Computed values

We ran PET-MAD-S 1.6 (machine-learned potential) on ReWMoO9 (P3m1) (remark: doubtful: the cell and its end members may not have kept one structure) and found that its excess enthalpy over a mechanical mixture of P-3m1 W2MoO9 and P-3m1 Re2MoO9 is -3.239 meV/atom.